Computed values

Na2LaBiTeS3 [Pm] by r²SCAN -> orientationally averaged electronic relative permittivity ε$_r$,∞ 6.709, directionally averaged long-wavelength refractive index 2.590
Rb2BaSrSb2 [P-4m2] by PBEsol (remark: doubtful) -> orientationally averaged electronic relative permittivity ε$_r$,∞ 6.240, directionally averaged long-wavelength refractive index 2.498
Cs$_2$I$_6$Po [I4/m, #87], +1.5% biaxial strain in the (001) plane by r2SCAN+D3(BJ)-ATM -> orientationally averaged electronic relative permittivity ε$_r$,∞ 4.408, directionally averaged long-wavelength refractive index 2.100, linear birefringence (e-ray index minus o-ray index) 0.009
KLiSnS$_2$ (potassium lithium tin sulfide) [C2/m, #12] by r²SCAN -> orientationally averaged electronic relative permittivity ε$_r$,∞ 4.294, directionally averaged long-wavelength refractive index 2.072
Al$_2$SnS (aluminum tin sulfide) [I-42d, #122] by PBEsol (remark: doubtful) -> orientationally averaged electronic relative permittivity ε$_r$,∞ 13.70, orientation-averaged phonon thermal conductivity at room temperature 8.357 W/m-K, κ$_L$ (⊥ c, 300 K) 8.756 W/m-K, lattice thermal conductivity κ$_L$ along c at room temperature 7.559 W/m-K, directionally averaged lattice thermal conductivity at room temperature without isotope scattering 8.768 W/m-K, directionally averaged long-wavelength refractive index 3.701
BeCdSnSiP4 [I-4] by r²SCAN -> orientationally averaged electronic relative permittivity ε$_r$,∞ 9.799, directionally averaged long-wavelength refractive index 3.130
strontium stannate (SrSnO$_3$) [Cmcm, #63] by r²SCAN -> orientationally averaged electronic relative permittivity ε$_r$,∞ 3.938, directionally averaged long-wavelength refractive index 1.984
Br$_2$Cl$_4$K$_2$S [I4/m, #87] by PBEsol -> orientationally averaged electronic relative permittivity ε$_r$,∞ 4.226, directionally averaged long-wavelength refractive index 2.056
BiS$_4$Sb$_3$Te$_2$ [Pm, #6] by r2SCAN+D3(BJ) (remark: doubtful) -> orientationally averaged electronic relative permittivity ε$_r$,∞ 16.54, directionally averaged long-wavelength refractive index 4.067
In$_4$GaAlP$_6$ (indium gallium aluminum phosphide) [P3m1, #156] by PBEsol (remark: doubtful) -> orientationally averaged electronic relative permittivity ε$_r$,∞ 10.36, orientation-averaged phonon thermal conductivity at room temperature 28.13 W/m-K, κ$_L$ (⊥ c, 300 K) 31.69 W/m-K, lattice thermal conductivity κ$_L$ along c at room temperature 21.02 W/m-K, directionally averaged lattice thermal conductivity at room temperature without isotope scattering 28.36 W/m-K, directionally averaged long-wavelength refractive index 3.218
BaSrAl$_4$O$_8$ (barium strontium aluminum oxide) [P-31m, #162] by EV93 -> orientationally averaged electronic relative permittivity ε$_r$,∞ 2.973, directionally averaged long-wavelength refractive index 1.724, linear birefringence (e-ray index minus o-ray index) -0.033
In2SnTe5 [P1] by r²SCAN (remark: doubtful) -> orientationally averaged electronic relative permittivity ε$_r$,∞ 10.92, directionally averaged long-wavelength refractive index 3.305